MgCu₃In₂ (P3̄m1) by MACE-MPA-0 (machine-learned potential) → formation enthalpy 0.0 eV per atom
Ti₂MoAlC₂ (P3m1) by HSE03 → N(E) within ~0.4 eV of E_F 0.309 states/eV per atom